{"formula": "amorphous InGaZnO4 (cooled at 3 K/ps)", "case": "Ga atom (bonded to 4 O; 3.71 Å from the defect) at an O vacancy holding one H (charge -1; as H on metal; the missing O was bonded to 2 In, 1 Ga and 1 Zn; nearest metals In at 1.3 Å, In at 2.1 Å, Ga at 2.3 Å, Zn at 2.7 Å and Ga at 3.4 Å)", "xc": "r2SCAN", "remark": "such values missed their lab check; a learned potential made the glass; metals trap two of the electrons, and in HSE06 such forms are almost never as stable as charge +1", "⁷¹Ga quadrupolar coupling constant C_Q [MHz]": 23.3, "quadrupolar asymmetry parameter ηQ": 0.03}